Computed values

## In₃ScO₆ (space group #148)
HSE06 results
calculated lowest direct band-gap energy E_dir: 3.664 eV